OH neutral loss (GeCl(OH)3⁻ → GeCl(OH)2⁻, gas phase)
functional: ωB97M-V//ωB97X-D3(BJ)
remark: not checked against measurements
dissociation energy D_0: 2.05 eV

the gas-phase dissociation GaCl(OH)2⁺ → GaCl(OH)⁺ + OH
functional: ωB97M-V//ωB97X-D3(BJ)
remark: not checked against measurements
dissociation energy D_0: 1.18 eV

the gas-phase dissociation ZrF3(OH)⁻ → ZrF2(OH)⁻ + F
functional: ωB97M-V//ωB97X-D3(BJ)
remark: not checked against measurements
dissociation energy D_0: 6.18 eV

gas-phase dissociation TaCl4(OiPr)⁺ → TaCl3(OiPr) + Cl⁺
functional: ωB97M-V//ωB97X-D3(BJ)
remark: not checked against measurements
dissociation energy D_0: 7.19 eV

the gas-phase dissociation SnMe2(CF3)⁺ → SnMe(CF3)⁺ + CH3
functional: ωB97M-V//ωB97X-D3(BJ)
remark: not checked against measurements
dissociation energy D_0: 3.03 eV

gas-phase dissociation Mo(EtCp)(CO)(NO)⁻ → Mo(CO)(NO)⁻ + EtCp
functional: ωB97M-V//ωB97X-D3(BJ)
remark: not checked against measurements; spin-contaminated
dissociation energy D_0: 4.87 eV

the gas-phase dissociation RuOCl3⁻ → RuCl3 + O⁻
functional: ωB97M-V//ωB97X-D3(BJ)
remark: not checked against measurements; unsure, as CCSD(T) disagrees
dissociation energy D_0: 6.51 eV

gas-phase dissociation SiCpF2⁺ (rearranged) → SiF2⁺ + Cp
functional: ωB97M-V//ωB97X-D3(BJ)
remark: not checked against measurements
dissociation energy D_0: 5.06 eV

gas-phase dissociation V(O)Me2⁻ → V(O)Me + CH3⁻
functional: ωB97M-V//ωB97X-D3(BJ)
remark: not checked against measurements
dissociation energy D_0: 4.06 eV

anion dissociation (PCl2⁻ → PCl⁻ + Cl, gas phase)
functional: ωB97M-V//ωB97X-D3(BJ)
remark: not checked against measurements
dissociation energy D_0: 3.84 eV

OH neutral loss (CH2OH⁻ → CH2⁻, gas phase), parent molecule: hydroxymethyl radical
functional: ωB97M-V//ωB97X-D3(BJ)
remark: not checked against measurements; the ion is at best metastable
dissociation energy D_0: 3.69 eV

gas-phase dissociation GaBr3(NHMe2)⁺ → GaBr2(NHMe2) + Br⁺
functional: ωB97M-V//ωB97X-D3(BJ)
remark: not checked against measurements
dissociation energy D_0: 6.23 eV

dissociation of Pd(CO)2⁺ into Pd(CO) and CO⁺ in the gas phase
functional: ωB97M-V//ωB97X-D3(BJ)
remark: not checked against measurements
dissociation energy D_0: 7.27 eV

gas-phase dissociation AlMe(OEt)⁺ → Al(OEt)⁺ + CH3
functional: ωB97M-V//ωB97X-D3(BJ)
remark: not checked against measurements
dissociation energy D_0: 3.80 eV

CO neutral loss (MnH(CO)5⁻ → MnH(CO)4⁻, gas phase)
functional: ωB97M-V//ωB97X-D3(BJ)
remark: not checked against measurements
dissociation energy D_0: 0.00 eV

the gas-phase dissociation Ti(OMe)3(SMe)⁻ → Ti(OMe)3 + SMe⁻
functional: ωB97M-V//ωB97X-D3(BJ)
remark: not checked against measurements
dissociation energy D_0: 1.96 eV